First-principles data

Rb3YPu2O9 (space group P3m1) | HSE | calculated E_gap 2.46 eV
ZrAu5 (space group P-62m) | r²SCAN | Zr-4d N(EF) per eV per Zr atom 1.68 | Au-5d N(EF) per eV per Au atom 0.14
SrAl2O(BO3)2 (space group R32) | r²SCAN + SOC | r2SCAN Eg w/ SOC 5.28 eV
La2NiRu2 (space group Immm) | r²SCAN | ratio of absorption cross-section to particle volume for a small sphere suspended in water at wavelengths of 400 to 700 nm 10 μm²/μm³ | ratio of absorption cross-section to particle volume for a small sphere suspended in water at wavelengths of 700 to 1350 nm 4.2 μm²/μm³
Ca2Ir2Zn3Ga (space group Cm) | r²SCAN | Vzz(Ga) 4.71 ×10²¹ V/m² | gallium electric field gradient (EFG) asymmetry parameter 0.36 | magnitude of CQ(Ga) 19.5 MHz | frequency of the uppermost Ga NQR line 9.94 MHz
La4Rh7As6 (space group Im-3m) | r²SCAN | electron occupation of the 5d subshell per lanthanum atom 2.2 | occupied La 5d band center relative to the Fermi level -3.40 eV | electron occupation of the 4f subshell per lanthanum atom 0.2 | occupied La 4f band center relative to the Fermi level -2.62 eV | electron occupation of the 4d subshell per rhodium atom 8.3 | occupied Rh 4d band center relative to the Fermi level -2.79 eV
CaLa2YSb4 (space group P2/m) | r²SCAN+rVV10 | average Ca Bader charge 1.40 e | average La Bader charge 1.58 e | average Y Bader charge 1.75 e | average Sb Bader charge -1.58 e
Zr2Ru5Si2Sb (space group P4/mbm) | r²SCAN | Vzz(Sb) 8.12 ×10²¹ V/m² | antimony electric field gradient (EFG) asymmetry parameter 0.00 | magnitude of CQ(Sb) 107 MHz | frequency of the uppermost Sb NQR line 32.0 MHz
BaCaCd2F8 (space group Pmmm) | r²SCAN | average volume of barium atoms by Bader partitioning 22.3 Å3 | average volume of calcium atoms by Bader partitioning 11.6 Å3 | average volume of cadmium atoms by Bader partitioning 14.4 Å3 | average volume of fluorine atoms by Bader partitioning 14.1 Å3
C4H11AuBIN2 (space group P-1) | r²SCAN+rVV10 | Vzz(B) -1.96 ×10²¹ V/m² | boron electric field gradient (EFG) asymmetry parameter 0.78 | magnitude of CQ(B) 1.92 MHz | frequency of the uppermost B NQR line 1.06 MHz | Vzz(I) 55.8 ×10²¹ V/m² | iodine electric field gradient (EFG) asymmetry parameter 0.01
K3Ac2BiO6 (space group C2/m) | r²SCAN | electron occupation of the 3p subshell per potassium atom 5.9 | band center ε_3p − E_VBM of occupied K states -12.92 eV | electron occupation of the 6s subshell per bismuth atom 1.8 | band center ε_6s − E_VBM of occupied Bi states -8.11 eV | electron occupation of the 6p subshell per bismuth atom 1.4 | band center ε_6p − E_VBM of occupied Bi states -3.02 eV
Y3Au2Si3 (space group Cmcm) | r²SCAN | density of states at the Fermi energy 0.38 per eV per atom
CeMgPd5P2 (space group P4/mmm) | r²SCAN | first-neighbor distance r(P–P) 2.28 Å | dNN(Pd–P) 2.41 Å | dNN(Mg–Pd) 2.81 Å | first-neighbor distance r(Pd–Pd) 2.81 Å | dNN(Ce–P) 3.13 Å
YSc2Ru (space group Immm) | r²SCAN | ε1 at 633 nm 2.1 | imaginary dielectric function ε2(633 nm) 14
CuMnFeTe3 (space group P21/m) | r²SCAN+rVV10 | maximum ρλ over the transport axes 137 ×10⁻¹⁶ Ω m² | spin polarisation of the current 17 %
CsRb4F5 (space group C2/m) | r²SCAN | effective mass mn* for electrons 18° away from the a axis 0.48 m₀ | electron mass transverse to that direction 0.47 m₀
CaZrCl6 (space group P-31c) | r²SCAN+rVV10 | calculated E_gap 3.95 eV
Y3In3TiTe8 (space group R-3m) | r²SCAN+rVV10 | Vzz(Y) -1.04 ×10²¹ V/m² | yttrium electric field gradient (EFG) asymmetry parameter 0.86 | Vzz(In) -2.60 ×10²¹ V/m² | indium electric field gradient (EFG) asymmetry parameter 0.01 | magnitude of CQ(In) 48.5 MHz | frequency of the uppermost In NQR line 8.09 MHz
Ag2MnPdCl6 (space group R3) | r²SCAN+U | VB effective density of states at room temperature 2.1e+20 cm⁻³ | E(VB) − E(VB−1) in the spin channel of the valence-band maximum 0.00 eV | E_VBM − E_VBM(opposite spin) 0.12 eV
ScMn7Fe5 (space group Cm) | r²SCAN | Sc-3d N(EF) per eV per Sc atom 0.56 | Mn-3d N(EF) per eV per Mn atom 0.47 | Fe-3d N(EF) per eV per Fe atom 0.48
La6C2O3N (space group C2/m) | r²SCAN | modulus of rigidity (G) 63.1 GPa | elastic modulus 161 GPa | Poisson's ratio 0.27 | D_calc 6.80 g/cm³ | inverse volume compressibility 118 GPa | A^U 0.04
V6CS2 (space group C2/m) | r²SCAN | density of states at the Fermi energy 0.64 per eV per atom
Na3As (space group Fm-3m) | r²SCAN | calculated E_gap 0.87 eV
Rb2GaTiCl6 (space group C2/m) | r²SCAN+U+rVV10 | effective hole mass parallel to b 14 m₀ | a-axis hole mass mh,a 18 m₀